First-principles data

Compound & System & Method & Remark & Result \\
\hline
gaseous GeBr2I & name: dibromoiodogermyl radical & binary-encounter-Bethe (BEB) theory on Hartree-Fock orbitals with an ωB97M-V threshold & not checked against measurements & electron-impact ionization rate coefficient (Maxwellian electrons, kT = 2 eV) 5.9e-16 m³/s; electron-impact ionization rate coefficient (Maxwellian electrons, kT = 3 eV) 4.7e-15 m³/s; electron-impact ionization rate coefficient (Maxwellian electrons, kT = 5 eV) 2.8e-14 m³/s; electron-impact ionization rate coefficient (Maxwellian electrons, kT = 10 eV) 1.3e-13 m³/s \\
InGaZnO4 (amorphous) & Ga atom (bonded to 6 O; 3.46 Å from the defect) at interstitial H (charge -1; as H on metal; nearest metals Zn at 1.6 Å, Zn at 1.7 Å, In at 3.2 Å, In at 3.2 Å and Ga at 3.3 Å) & r2SCAN meta-GGA & such values missed their lab check; a learned potential made the glass; usually not the lowest form at this charge & quadrupole coupling C_Q of ⁷¹Ga 8.8 MHz; field-gradient asymmetry η 0.61 \\
wurtzite GaN & (0001) film at +3% biaxial strain, single domain & DFT (PBEsol) & not checked against measurements & piezoelectric constant d33,f of a clamped film (along its normal) 3.39 pm/V \\
H-passivated Si(111) surface with one H bonded to each top-layer Si & gain peak (mostly the antisymmetric C-H stretch of CH3 bonded to C) in the infrared difference spectrum (after less before, reacting groups only, field normal to the surface, 20 cm-1 line width) of the step Si-H* + Hf(NEtMe)4 → Si-Hf(NEtMe)3* + HNEtMe, cell area 1.2 nm² & r2SCAN+rVV10 & the product may have lower forms & harmonic wavenumber 3087 cm-1 \\